Calculated properties

Co$_{2}$CrZn [P4/mmm] by r²SCAN+SOC => local orbital moment on Cr for spin quantisation along the c axis -0.003 Bohr magnetons, μ$_{orb}$ of Cr (spins ∥ [1 −1 0]) -0.004 Bohr magnetons
MnNi$_{5}$Rh$_{4}$ [C2/m] by r²SCAN+SOC => orbital magnetic moment of manganese with spins along [0.17 0 1] 0.019 Bohr magnetons, μ$_{orb}$ of Mn (spins ∥ b) 0.021 Bohr magnetons
CoSnY [Pnma] by r²SCAN+SOC => local orbital moment on Y for spin quantisation along the c axis 0.004 Bohr magnetons, orbital moment of Y for a-axis magnetisation -0.006 Bohr magnetons
Pd$_{2}$Pt [P-3m1] by r²SCAN+SOC => local orbital moment on Pd for spin quantisation along the c axis 0.042 Bohr magnetons, local orbital moment on Pt for spin quantisation along the c axis 0.080 Bohr magnetons, orbital moment of Pd for a-axis magnetisation 0.023 Bohr magnetons, orbital moment of Pt for a-axis magnetisation 0.130 Bohr magnetons
Co$_{3}$Ni$_{12}$Pt [P4/mmm] by r²SCAN+SOC => local orbital moment on Pt for spin quantisation along the c axis 0.105 Bohr magnetons, orbital moment of Pt for a-axis magnetisation 0.107 Bohr magnetons
MnNbSe$_{4}$ [C2/m] by r²SCAN+SOC => orbital magnetic moment of manganese with spins along [1 0 0.72] 0.028 Bohr magnetons, orbital magnetic moment of niobium with spins along [1 0 0.72] -0.015 Bohr magnetons, μ$_{orb}$ of Mn (spins ∥ b) 0.027 Bohr magnetons
SrLaY2Fe [P4/mmm] by r²SCAN+SOC => local orbital moment on Y for spin quantisation along the c axis -0.012 Bohr magnetons, local orbital moment on Fe for spin quantisation along the c axis 0.043 Bohr magnetons, orbital moment of Y for a-axis magnetisation -0.009 Bohr magnetons, orbital moment of Fe for a-axis magnetisation 0.040 Bohr magnetons
Fr$_{3}$MnO$_{4}$ [Imm2] by r²SCAN+SOC => orbital magnetic moment of manganese with spins along [1 0 −0.44] -0.024 Bohr magnetons, μ$_{orb}$ of Mn (spins ∥ [102]) -0.022 Bohr magnetons
Co$_{3}$Hf$_{2}$Ru [R-3m] by r²SCAN+SOC => local orbital moment on Hf for spin quantisation along the c axis -0.029 Bohr magnetons, orbital moment of Hf for a-axis magnetisation -0.032 Bohr magnetons, orbital moment of Ru for a-axis magnetisation 0.028 Bohr magnetons
IrNi$_{6}$V [Amm2] by r²SCAN+SOC => local orbital moment on Ir for spin quantisation along the c axis 0.076 Bohr magnetons, μ$_{orb}$ of V (spins ∥ b) -0.015 Bohr magnetons, μ$_{orb}$ of Ir (spins ∥ b) 0.056 Bohr magnetons
Fe$_{6}$Ge$_{4}$Zr [R-3m] by r²SCAN+SOC => local orbital moment on Fe for spin quantisation along the c axis 0.063 Bohr magnetons, orbital moment of Fe for a-axis magnetisation 0.063 Bohr magnetons
FeNb$_{2}$Pt$_{9}$ [P4/mmm] by r²SCAN+SOC => local orbital moment on Fe for spin quantisation along the c axis 0.057 Bohr magnetons, μ$_{orb}$ of Fe (spins ∥ b) 0.078 Bohr magnetons